r²SCAN predicts that AlAs3GaNaSn in R3m has a D_calc of 4.40 g/cc, a signed distance to the hull of all other phases (positive above) of 23 meV/atom and a cohesive energy Ec of 3.23 eV atom⁻¹.
r²SCAN gives NbWReS6 in P21/m a D_calc of 6.26 g/cc, a signed distance to the hull of all other phases (positive above) of -59 meV/atom and a cohesive energy Ec of 5.40 eV atom⁻¹.
r²SCAN+rVV10 predicts that PSe in P21/c has a D_calc of 3.46 g/cc, a signed distance to the hull of all other phases (positive above) of -24 meV/atom and a cohesive energy Ec of 3.21 eV atom⁻¹.
r²SCAN predicts that Ca2Nb2O7 (calcium pyroniobate) in Cc has a D_calc of 4.41 g/cc, a signed distance to the hull of all other phases (positive above) of 38 meV/atom and a cohesive energy Ec of 6.52 eV atom⁻¹. Experiment gives Ca2Nb2O7 (phase not stated) a density of 4.496 g/cm³ (from XRD lattice parameters).
r²SCAN gives FeGe7Mn8N16 in P-4 a D_calc of 5.47 g/cc, a signed distance to the hull of all other phases (positive above) of 29 meV/atom, a cohesive energy Ec of 4.57 eV atom⁻¹ and an electronic density of states at the Fermi level N(EF) of 0.08 per eV per atom.
r²SCAN+rVV10 gives As2S3 in C2 a D_calc of 3.40 g/cc, a signed distance to the hull of all other phases (positive above) of 9 meV/atom and a cohesive energy Ec of 3.23 eV atom⁻¹. In experiments on As2S3 (phase not stated), the density is 3.43 g/cm³ (300 K) and the cohesive energy is 3.32 eV per atom (heats of formation).
r²SCAN gives Mo3O8Zn2 in P63mc a D_calc of 6.36 g/cc, a signed distance to the hull of all other phases (positive above) of -31 meV/atom and a cohesive energy Ec of 5.27 eV atom⁻¹.
r²SCAN predicts that ordoñezite (zinc antimonate) has a D_calc of 6.60 g/cc, a signed distance to the hull of all other phases (positive above) of -117 meV/atom and a cohesive energy Ec of 4.23 eV atom⁻¹. Experimentally, it has a density of 6.75 g/cm³ (tetragonal, C4 type).
r²SCAN gives C4TaTiW2 in R-3m a D_calc of 12.78 g/cc, a cohesive energy Ec of 7.73 eV atom⁻¹ and an electronic density of states at the Fermi level N(EF) of 0.332 per eV per atom.
optB86b-vdW gives GaSe (gallium(II) selenide) in P-6m2 a D_calc of 4.96 g/cc and a signed distance to the hull of all other phases (positive above) of -69 meV/atom. When GaSe (hexagonal, layered) is measured, the density is 5.03 g/cm³.
r²SCAN predicts that CoS2Zn in I-42d has a D_calc of 4.15 g/cc, a signed distance to the hull of all other phases (positive above) of 14 meV/atom and a cohesive energy Ec of 3.74 eV atom⁻¹.
r²SCAN+rVV10 gives CaF8In3 in Pm-3m a D_calc of 5.26 g/cc, a signed distance to the hull of all other phases (positive above) of 219 meV/atom, a cohesive energy Ec of 4.19 eV atom⁻¹ and an electronic density of states at the Fermi level N(EF) of 0.37 per eV per atom.
r²SCAN+U predicts that FeO8Pt2Ta in Immm has a D_calc of 9.45 g/cc and a signed distance to the hull of all other phases (positive above) of 23 meV/atom.
r²SCAN+rVV10 predicts that Ba3PbS4 in Pm-3m has a D_calc of 5.00 g/cc, a signed distance to the hull of all other phases (positive above) of 17 meV/atom and a cohesive energy Ec of 4.75 eV atom⁻¹.
r²SCAN gives InScTe2 in R-3m a D_calc of 5.59 g/cc, a cohesive energy Ec of 3.73 eV atom⁻¹ and an electronic density of states at the Fermi level N(EF) of 0.104 per eV per atom.
r²SCAN gives TaP (tantalum phosphide) in P-6m2 a D_calc of 11.15 g/cc, a signed distance to the hull of all other phases (positive above) of 5 meV/atom, a cohesive energy Ec of 6.69 eV atom⁻¹ and an electronic density of states at the Fermi level N(EF) of 0.14 per eV per atom. In experiments on TaP (I41md), the density is 11.1 g/cm³.
r²SCAN+rVV10 gives Ba2GeP2N6 in C2221 a D_calc of 5.39 g/cc, a signed distance to the hull of all other phases (positive above) of -9 meV/atom and a cohesive energy Ec of 5.06 eV atom⁻¹.
r²SCAN+rVV10 predicts that Ba3P2S8 in P21/c has a D_calc of 3.64 g/cc, a signed distance to the hull of all other phases (positive above) of -46 meV/atom and a cohesive energy Ec of 4.47 eV atom⁻¹.
r²SCAN+rVV10 gives Cd2Se3S in P21 a D_calc of 5.81 g/cc, a signed distance to the hull of all other phases (positive above) of 38 meV/atom and a cohesive energy Ec of 2.77 eV atom⁻¹.
r²SCAN gives Al4CoSr in Pmma a D_calc of 3.74 g/cc, a signed distance to the hull of all other phases (positive above) of 26 meV/atom, a cohesive energy Ec of 3.84 eV atom⁻¹ and an electronic density of states at the Fermi level N(EF) of 0.36 per eV per atom.
r²SCAN predicts that B2Ba3FLiNb2O11 in Amm2 has a D_calc of 5.01 g/cc, a signed distance to the hull of all other phases (positive above) of 30 meV/atom and a cohesive energy Ec of 6.32 eV atom⁻¹.
r²SCAN+rVV10 predicts that BaY5P4 in P-3m1 has a D_calc of 4.25 g/cc, a signed distance to the hull of all other phases (positive above) of 43 meV/atom, a cohesive energy Ec of 5.29 eV atom⁻¹ and an electronic density of states at the Fermi level N(EF) of 0.33 per eV per atom.
r²SCAN gives AlB8Sc3 in P6/mmm a D_calc of 3.58 g/cc, a signed distance to the hull of all other phases (positive above) of 42 meV/atom, a cohesive energy Ec of 6.14 eV atom⁻¹ and an electronic density of states at the Fermi level N(EF) of 0.23 per eV per atom.
r²SCAN predicts that B5NbSc2 in Pmma has a D_calc of 4.75 g/cc, a signed distance to the hull of all other phases (positive above) of 23 meV/atom, a cohesive energy Ec of 6.56 eV atom⁻¹ and an electronic density of states at the Fermi level N(EF) of 0.26 per eV per atom.